Simulation summary

Formula	Case	Functional	Remark	Result
alpha-cristobalite SiO₂ (101) surface, single silanol coverage 4.9 /nm²	reaction Zn-O-H* + HfCl4 → Zn-O-HfCl3* + HCl (next cycle's ligand exchange; following O-H* + ZnMe2 → O-ZnMe* + CH4 and then O-ZnMe* + H2O → O-Zn(OH)* + CH4; the grafted Zn is bonded to one O and one OH of the surface), lateral cell area of 1.63 nm²	ωB97M-V//r²SCAN+rVV10	not checked against measurements	E_ads of the unreacted molecule (negative = bound) -2.04 eV; reaction energy from separated reactants to separated products -0.43 eV; E_rxn with the gaseous product still adsorbed, relative to the separated reactants -0.67 eV; energy of desorption of the gaseous product 0.24 eV
clean silicon (001) surface with a 2×1 reconstruction	reaction SiH4(g) → SiH3* + H* (dissociative adsorption) at facing atoms of two dimer rows (bare Si and bare Si), lateral cell area of 2.36 nm²	RPBE//r²SCAN+rVV10	not checked against measurements	E_ads of the unreacted molecule (negative = bound) 0.16 eV